SiGeC2 (space group Pmn21)
functional: WC
remark: doubtful: it includes the strain energy of another functional's geometry
mixing enthalpy with respect to P42/mnm SiC and P42/mnm GeC: 17.07 meV/atom